DFT results

thermal ALD of Mo on Mo(321) using Mo(CO)6 and O3, doses: 10 Pa for 2 s then 100 Pa for 10 s, with 5 s purges
functional: a mean-field microkinetic model on optB88-vdW//rev-vdW-DF2 (worse than guessing on published processes)
remark: this model missed its lab check; every site acts as a step edge in the model; the model has no sink for the precursor's carbon, so any that stays limits growth; saturation is unsure, as dense layers rebuild the surface; unlimited, CVD-like growth from an endless supply of gas, with solid C favoured; the precursor alone deposits more if its residues can form a compound
net growth per cycle of molybdenum at a deposition temperature of 200 °C: 1100 atoms/nm²